DFT results

Within MACE-MPA-0 (machine-learned potential), Ba3Sc4O9 (R-3, no. 148) is found to have a G_VRH of 62.26 GPa, a Young's modulus E in the Hill approximation of 159.3 GPa, a Poisson's ratio ν_H in the Hill approximation of 0.279, an aggregate compressional wave velocity V_P of 6.285 km s⁻¹, an isotropic aggregate V_S of 3.480 km s⁻¹ and a θ_D^el of 469.5 K.
NiSe (Cmcm) was studied in HSE06, where its theoretical energy gap equals 0.0 eV.